First-principles data

When tetragonal ordered SrTa$_{0.5}$Nb$_{0.5}$NO$_{2}$ (P4bm) is calculated with MACE-MPA-0 (machine-learned potential), the G$_{H}$ is 83.38 GPa, the VRH-averaged elastic modulus E is 208.6 GPa, the highest Γ-point phonon frequency of the simulation cell is 932.6 1/cm, the ΔE relative to the I4 configuration is 0.303 meV atom⁻¹, the Poisson's ratio (Voigt–Reuss–Hill average) is 0.251 and the polycrystalline longitudinal sound velocity is 6.169 km s⁻¹.